Calculated properties

HISS + one-dimensional multiphonon theory with HSE06 coupling gives S on C's site next to interstitial C in 4H-SiC (space group P63mc) (on the quasi-cubic site of C, net spin 1 μB at charge +3 and 0 μB at charge +2, in a metastable form at charge +2) (remark: the pair isn't bound at some charges; from an extrapolated curve; the repulsion is overstated; such values missed their lab check badly, and real capture can be far faster) a direct NMP hole capture cross section, 300 K, charge state +2 of 4.4e-20 cm².

HISS + one-dimensional multiphonon theory with HSE06 coupling predicts that a pair made of P on the N site and Sc on the Ga site in wurtzite gallium(III) nitride (M_tot = 1 μ_B at q = +1, M_tot = 0 μ_B at q = 0) (remark: the pair isn't bound at some charges; such values missed their lab check badly, and real capture can be far faster) has a direct NMP hole capture cross section, 300 K, charge state 0 of 2.9e-16 cm².